How well do first-principles methods describe alpha″-Fe8N?

Density. Calculations give 7.61 g/cm³ with DFT-PBE, 8.007 g/cm³ with DFT-PBEsol and 7.58 g/cm³ with DFT-r2SCAN. Measurements give 7.5 g/cm³ (x-ray density).